Q: What does DFT-PBEsol give for P on Fe's site in bcc Fe in Im-3m?
A: The on-site magnetic moment of the solute is 0.0 Bohr magnetons and the change in total magnetic moment due to the defect is -2.4 Bohr magnetons.

Task: estimate the r²SCAN+rVV10//rev-vdW-DF2 result for SiHF* dissociation to SiF* + H* on the Ti₅Si₃(0001) surface exposing both Si and Ti (remark: the same calculation in rev-vdW-DF2 missed its lab check; run without spin, with rev-vdW-DF2's change with spin added; the program warned about an electronic state; the barrier may be too low, as DFT didn't follow the whole path).
Answer: energy barrier for the surface reaction from the adsorbed initial state 0.81 eV